{"compound": "Q³ α-cristobalite SiO2(101) surface (4.9 SiOH nm⁻²)", "system": "band of the symmetric Si-C stretch of CH3 bonded to Si (mixed with the symmetric Si-O stretch of O bonded to two Si; one mode per cell) at the reacting site before the step O-SiMe3* + AlMe2(OiPr) → O-AlMe(OiPr)* + SiMe4 (earlier: SiMe3(NMe2) binds at O-H and loses NMe2 as HNMe2), cell covering 1.6 square nanometres", "method": "PBEsol", "remark": "not checked against measurements; less sure, as it couples to atoms that were held; rough, from few k-points", "in-plane infrared intensity Ix + Iy per cell [km/mol]": 2.1}
{"compound": "hexagonal germanium dioxide", "system": "nearest-neighbor Hf_Ge–F_O pair, charge 0, spin 1/2, about C1 symmetry, nucleus: O with 2 Ge at 1.74 to 1.75 Å, 3.37 Å from the atom with the most spin", "method": "PBEsol on HSE06 geometries", "remark": "this charge is never the stable one", "¹⁷O isotropic hyperfine coupling constant [MHz]": -13.4, "A_dip(¹⁷O) (A∥ = A_iso + 2A_dip) [MHz]": -0.90, "nuclear quadrupole coupling constant of ¹⁷O [MHz]": -6.98, "atomic spin population (Voronoi partitioning) [electrons]": 0.017}
{"compound": "gaseous HfCl2(OMe)2", "system": "name: dichlorodimethoxohafnium", "method": "G0W0@ωB97X-D3(BJ)//ωB97X-D3(BJ)", "remark": "not checked against measurements", "negative of the energy of occupied level 1 relative to vacuum, counted from the highest, degenerate levels grouped [eV]": 11.1, "negative of the energy of occupied level 2 relative to vacuum, counted from the highest, degenerate levels grouped [eV]": 11.1, "negative of the energy of occupied level 3 relative to vacuum, counted from the highest, degenerate levels grouped [eV]": 11.7, "negative of the energy of occupied level 4 relative to vacuum, counted from the highest, degenerate levels grouped [eV]": 11.9, "negative of the energy of occupied level 5 relative to vacuum, counted from the highest, degenerate levels grouped [eV]": 12.2, "negative of the energy of occupied level 6 relative to vacuum, counted from the highest, degenerate levels grouped [eV]": 12.6}
{"compound": "m-zirconia", "system": "nearest-neighbor Si_Zr–La_Zr pair, charge -1, C1 symmetry, local vibrational mode: the 3rd highest of 3", "method": "RPBE at r2SCAN's lattice", "remark": "its lab check passed, but had no case like this; may lie within the host's longitudinal optical band", "harmonic frequency [cm^-1]": 807}
{"compound": "rutile tin dioxide", "space_group": "P42/mnm", "system": "point defect Ni_Sn, N↑ − N↓ equivalent to 1 μB at q = +1 and 0 μB at q = 0", "method": "HSE06 + one-dimensional multiphonon theory", "remark": "such values missed their lab check badly, and real capture can be far faster", "direct nonradiative multiphonon hole capture cross section at room temperature, initial charge state 0 [cm²]": 1.4e-15, "direct nonradiative multiphonon hole capture cross section at T = 150 K, initial charge state 0 [cm²]": 5.6e-16, "direct nonradiative multiphonon hole capture cross section at T = 450 K, initial charge state 0 [cm²]": 2.4e-15, "direct multiphonon hole capture coefficient at room temperature for the defect in charge state 0 [cm³/s]": 1.4e-08, "Ea(σp) near 300 K, q = 0 before capture [eV]": 0.04}
{"compound": "β-gallium oxide", "system": "nearest-neighbor Ge_Ga–C_O pair, charge 0, spin 1/2, on the Ga site with 4 O at a mean 1.84 Å and the O site with 3 Ga at a mean 1.87 Å, about C1 symmetry, nucleus: O with 3 Ga at 1.85 to 1.94 Å, 2.96 Å from the atom with the most spin", "method": "HSE06", "smallest-magnitude principal value of the ¹⁷O hyperfine tensor [MHz]": -6.83, "¹⁷O HFC principal value Aii (second largest in magnitude) [MHz]": -6.86, "¹⁷O principal hyperfine coupling constant (largest in magnitude) [MHz]": -20.6, "A_iso^core(¹⁷O) [MHz]": 3.58}
{"compound": "HfZrO4 (HZO)", "space_group": "Pc", "system": "nearest-neighbor V_Hf–W_Hf pair, polar orthorhombic phase, Hf and Zr in alternate (001) planes, charge -1, spin 1/2, about C1 symmetry, nucleus: W with 7 O at 1.74 to 2.30 Å, part of the defect, 3.67 Å from the atom with the most spin", "method": "HSE06", "remark": "this charge is never the stable one", "atomic spin population (Voronoi partitioning) [electrons]": -0.001, "Nd↑ − Nd↓ in the atom's PAW sphere [electrons]": -0.001}
{"compound": "tetragonal GaAlSb2", "space_group": "P-4m2", "system": "point defect H_Sb, chemically ordered alloy", "method": "r2SCAN+rVV10 with HSE06 band edges", "remark": "a charge may not be stable; spin-orbit coupling matters here, and is left out", "transition level (0/2+) above Ev [eV]": 0.26, "transition level (0/2+) below Ec [eV]": 0.83}